Calculated properties

Crystal, System, Theory, Remark, ETS − EIS without zero-point energy [eV]
inward diffusion of N at the stepped Ru(10-15) surface, "1.0 N atoms/nm², from its most stable site up to 2.15 Å deep to that 2.15 to 4.3 Å deep", RPBE on rescaled rev-vdW-DF2 geometries, "not checked against measurements; not the effective barrier, as the route passes a lower minimum that would trap the atom", 2.40